DFT results

1. 3C-SiC in F-43m, interstitial C, 3C polytype, charge 0, spin 1, about D2d symmetry: HSE06 total spin-up minus spin-down population of the C atoms 1.67 electrons, total spin-up minus spin-down population of the Si atoms 0.33 electrons